Computed values

Compound & Symmetry & System & Method & Remark & Result \\
\hline
tantalum niobium tin carbide (TaNb2SnC2) & P6_3/mmc, hexagonal & (0001) surface plane & the study of adsorption in HSE06+D4 (starting from r²SCAN's structures) & - & adsorption energy of H by HSE06+D4 -1.48 eV \\
titanium molybdenum indium carbide (TiMo2In2C2) & P6_3/mmc, hexagonal & (0001) surface plane & the study of adsorption in HSE06+D4 (starting from r²SCAN's structures) & - & adsorption energy of H by HSE06+D4 -0.07 eV \\
rubidium vanadium selenide (Rb2VSe3) & Cmcm, orthorhombic & (001) surface plane & the study of adsorption in HSE06+D4 (starting from r²SCAN+rVV10's structures) & - & adsorption energy of H by HSE06+D4 0.30 eV \\
(0001) intermetallic TaPt9In2 surface & P-3m1, trigonal & - & the study of adsorption in HSE06+D4 (starting from r²SCAN's structures) & - & adsorption energy of H by HSE06+D4 -0.88 eV; adsorption energy of S by HSE06+D4 -1.67 eV; adsorption energy of H less that of S by HSE06+D4 0.79 eV \\
magnesium zinc oxide (Mg3ZnO4) & Pm-3m, cubic & (110) surface plane & the study of adsorption in HSE06+D4 (starting from r²SCAN's structures) & at this coverage & adsorption energy of H by HSE06+D4 0.91 eV \\
(210) intermetallic ZrPdAu surface & Pnma, orthorhombic & - & the study of adsorption in HSE06+D4 (starting from r²SCAN's structures) & - & adsorption energy of H by HSE06+D4 -0.66 eV; adsorption energy of OH by HSE06+D4 -1.54 eV; adsorption energy of H less that of OH by HSE06+D4 0.88 eV \\
(001) intermetallic Ti2Al3 surface & C2/m, monoclinic & - & the study of adsorption in HSE06+D4 (starting from r²SCAN's structures) & - & adsorption energy of H by HSE06+D4 -0.32 eV; adsorption energy of N by HSE06+D4 -1.36 eV; adsorption energy of H less that of N by HSE06+D4 1.04 eV \\
Hf3C2P2 & P-3m1 & (0001) surface & the study of adsorption in HSE06+D4 (starting from r²SCAN's structures) & - & adsorption energy of H by HSE06+D4 -0.46 eV \\
ruthenium iridium fluoride (RuIrF6) & R-3, rhombohedral & (0001) surface plane, slab: large & the study of adsorption in HSE06+D4 (starting from r²SCAN's structures) & - & adsorption energy of H by HSE06+D4 -0.93 eV \\
W5ReSi12 & P2/m & (31-1) surface & the study of adsorption in HSE06+D4 (starting from r²SCAN's structures) & - & adsorption energy of H by HSE06+D4 -0.71 eV; adsorption energy of Cl by HSE06+D4 -1.61 eV; adsorption energy of H less that of Cl by HSE06+D4 0.90 eV \\
Ba3GaSe5 & C2/m & (11-1) surface, slab: large & the study of adsorption in HSE06+D4 (starting from r²SCAN+rVV10's structures) & - & adsorption energy of H by HSE06+D4 0.23 eV \\
(10-12) Ti3C2N surface & P-3m1, trigonal & - & the study of adsorption in HSE06+D4 (starting from r²SCAN's structures) & - & adsorption energy of H by HSE06+D4 -0.26 eV; adsorption energy of Cl by HSE06+D4 -0.97 eV; adsorption energy of H less that of Cl by HSE06+D4 0.70 eV \\
(001) intermetallic RhPd2Au3Be4 surface & Amm2, orthorhombic & - & the study of adsorption in HSE06+D4 (starting from r²SCAN's structures) & - & adsorption energy of H by HSE06+D4 -0.42 eV \\
Zr3Ru2Pb2 & I4/mmm & (001) surface & the study of adsorption in HSE06+D4 (starting from r²SCAN's structures) & - & adsorption energy of H by HSE06+D4 0.32 eV \\
(001) gamma′-Cu3Al surface & - & - & the study of adsorption in HSE06+D4 (starting from r²SCAN's structures) & - & adsorption energy of H by HSE06+D4 -0.42 eV; adsorption energy of CO by HSE06+D4 -0.81 eV; adsorption energy of H less that of CO by HSE06+D4 0.39 eV \\
(110) zinc-blende gallium nitride surface & F-43m, cubic & slab: large & the study of adsorption in HSE06+D4 (starting from r²SCAN's structures) & at this coverage & adsorption energy of H by HSE06+D4 -0.34 eV \\
TaNbSnC & P-3m1 & (0001) surface & the study of adsorption in HSE06+D4 (starting from r²SCAN's structures) & - & adsorption energy of H by HSE06+D4 0.04 eV \\
barium niobium oxide (Ba5Nb3O13) & P6_3/m, hexagonal & (0001) surface plane & the study of adsorption in HSE06+D4 (starting from r²SCAN's structures) & - & adsorption energy of H by HSE06+D4 -2.78 eV \\
(001) Zr32BC24N7 surface & Pmmm, orthorhombic & - & the study of adsorption in HSE06+D4 (starting from r²SCAN's structures) & - & adsorption energy of H by HSE06+D4 -0.78 eV; adsorption energy of N by HSE06+D4 -1.25 eV; adsorption energy of H less that of N by HSE06+D4 0.47 eV \\
Y4MnS7 & Cm & (31-1) surface & the study of adsorption in HSE06+D4 (starting from r²SCAN's structures) & on one of two sides that nearly tie & adsorption energy of H by HSE06+D4 1.10 eV \\
(001) TiNbV2O9Cl surface & P4/n, tetragonal & slab: large & the study of adsorption in HSE06+D4 (starting from r²SCAN's structures) & - & adsorption energy of H by HSE06+D4 -0.55 eV \\
(001) intermetallic Pd3PbSn5 surface & P4/nmm, tetragonal & - & the study of adsorption in HSE06+D4 (starting from r²SCAN's structures) & - & adsorption energy of H by HSE06+D4 0.24 eV; adsorption energy of CO by HSE06+D4 -0.98 eV; adsorption energy of H less that of CO by HSE06+D4 1.22 eV \\
cesium vanadium selenide (Cs2VSe3) & C2/m, monoclinic & (11-1) surface plane, slab: large & the study of adsorption in HSE06+D4 (starting from r²SCAN+rVV10's structures) & - & adsorption energy of H by HSE06+D4 0.01 eV \\
(110) intermetallic NiCuZn2 surface & Fm-3m, cubic & - & the study of adsorption in HSE06+D4 (starting from r²SCAN's structures) & - & adsorption energy of H by HSE06+D4 -0.52 eV; adsorption energy of CH3 by HSE06+D4 0.70 eV; adsorption energy of H less that of CH3 by HSE06+D4 -1.22 eV \\
(111) beta-osmium tetraphosphide surface & - & - & the study of adsorption in HSE06+D4 (starting from r²SCAN's structures) & - & adsorption energy of H by HSE06+D4 -0.89 eV \\
scandium nickel carbide (ScNiC2) & Amm2, orthorhombic & (100) surface plane & the study of adsorption in HSE06+D4 (starting from r²SCAN's structures) & - & adsorption energy of H by HSE06+D4 -1.03 eV; adsorption energy of CO by HSE06+D4 -2.03 eV; adsorption energy of H less that of CO by HSE06+D4 1.00 eV \\
(001) pentacopper silicide surface & C2/m, monoclinic & - & the study of adsorption in HSE06+D4 (starting from r²SCAN's structures) & - & adsorption energy of H by HSE06+D4 -0.06 eV; adsorption energy of CO by HSE06+D4 -0.52 eV; adsorption energy of H less that of CO by HSE06+D4 0.45 eV \\
aluminum iridium sulfide (Al3IrS6) & Cc, monoclinic & (010) surface plane, slab: large & the study of adsorption in HSE06+D4 (starting from r²SCAN+rVV10's structures) & - & adsorption energy of H by HSE06+D4 0.07 eV \\
HfGe & Pnma & (210) surface & the study of adsorption in HSE06+D4 (starting from r²SCAN's structures) & - & adsorption energy of H by HSE06+D4 -0.35 eV; adsorption energy of N by HSE06+D4 -0.88 eV; adsorption energy of H less that of N by HSE06+D4 0.53 eV \\
(114) intermetallic Tm3TaPt12 surface & P4/mmm, tetragonal & - & the study of adsorption in HSE06+D4 (starting from r²SCAN's structures) & - & adsorption energy of H by HSE06+D4 -1.15 eV; adsorption energy of S by HSE06+D4 -2.61 eV; adsorption energy of H less that of S by HSE06+D4 1.46 eV \\
(102) Zr2GeSi3 surface & Amm2, orthorhombic & - & the study of adsorption in HSE06+D4 (starting from r²SCAN's structures) & - & adsorption energy of H by HSE06+D4 -0.69 eV \\
(11-20) Na2Ca2SiTe surface & R-3m, rhombohedral & slab: large & the study of adsorption in HSE06+D4 (starting from r²SCAN+rVV10's structures) & - & adsorption energy of H by HSE06+D4 -0.37 eV \\